Simulation summary

[r2SCAN meta-GGA] KCuHfS3 [Cmcm], (011) surface: E_surf = 0.49 J/m2
[r2SCAN+rVV10] ordered GeTe0.5S0.5(001) [Pm]: E_surf = 0.22 J/m2
[r2SCAN meta-GGA] PdPbF6(01-12) [R-3]: E_surf = 0.21 J/m2
[DFT (PBEsol)] Ti3Si [P42/n], (130) surface: E_surf = 2.23 J/m2
[r2SCAN meta-GGA] In2CuLiSe4(102) [I-4]: E_surf = 0.48 J/m2
[r2SCAN meta-GGA] Y2Ca2O5(001) [Cmce]: E_surf = 1.30 J/m2
[r2SCAN meta-GGA] Mg6Pd [Cmcm], (113) surface: E_surf = 0.89 J/m2
[r2SCAN+rVV10] InZn2AgS4(101) [I-42m]: E_surf = 0.66 J/m2
[r2SCAN+rVV10] hafnium diarsenide (HfAs2) [Pnma], (102) surface: E_surf = 1.33 J/m2
[r2SCAN meta-GGA] brannerite-type zinc metavanadate(20-1): E_surf = 0.75 J/m2
[r2SCAN+U] SnMnCaO4(100) [Pnma]: E_surf = 0.76 J/m2
[r2SCAN meta-GGA] Th2CI3(40-1) [C2/m]: E_surf = 0.06 J/m2